Calculated properties

lone potassium atom on a free-standing one-layer h-BN membrane with a 21.8° pentagon/heptagon tilt grain boundary of the B-B bonded type, where it lands from above, in a periodic sheet of 96 atoms | HSE06+rVV10 on r2SCAN+rVV10 geometries (remark: the cell has a second, opposite boundary) | HOMO energy relative to the vacuum level on the atom's side -2.38 eV | LUMO level, with the atom-side vacuum level as zero -1.60 eV
Pt adatom on free-standing O-doped 1H-MoS2 monolayer (one upper-face S replaced by O), where it lands from above, in a periodic sheet of 81 atoms | r2SCAN+rVV10 | HOMO energy relative to the vacuum level on the atom's side -5.76 eV | LUMO level, with the atom-side vacuum level as zero -4.30 eV
one Fe atom on free-standing monolayer 1H-WS2 with two S vacancies, one in each face and as close as they can be, where it lands, in a periodic sheet of 79 atoms | HSE06+rVV10 on r2SCAN+rVV10 geometries | HOMO energy relative to the vacuum level on the atom's side -4.85 eV | LUMO level, with the atom-side vacuum level as zero -4.12 eV
one Rh atom on free-standing monolayer 1H-MoS2 with one S vacancy in the top face, under 4% biaxial tensile strain, where it lands from above, in a periodic sheet of 80 atoms | r2SCAN+rVV10 | HOMO energy relative to the vacuum level on the atom's side -5.74 eV | LUMO level, with the atom-side vacuum level as zero -5.41 eV
GaS monolayer, free-standing, with one top-side S point vacancy and one Y atom, where it lands from above, in a periodic sheet of 63 atoms | r2SCAN+rVV10 | HOMO energy relative to the vacuum level on the atom's side -4.55 eV | LUMO level, with the atom-side vacuum level as zero -3.73 eV
isolated Au atom on a suspended pristine 1H-MoSe2 monolayer, where it lands, in a periodic sheet of 81 atoms | HSE06+rVV10 on r2SCAN+rVV10 geometries | HOMO energy relative to the vacuum level on the atom's side -5.14 eV | LUMO level, with the atom-side vacuum level as zero -4.35 eV
lone Li atom on a one-layer-thick, defect-free h-BN membrane without a substrate, where it lands, in a periodic sheet of 72 atoms | r2SCAN+rVV10 | HOMO energy relative to the vacuum level on the atom's side -2.93 eV | LUMO level, with the atom-side vacuum level as zero -1.73 eV
Zn adatom on free-standing 1H-WS2 monolayer with a W monovacancy, where it lands, in a periodic sheet of 80 atoms | r2SCAN+rVV10 | HOMO energy relative to the vacuum level on the atom's side -5.58 eV | LUMO level, with the atom-side vacuum level as zero -5.23 eV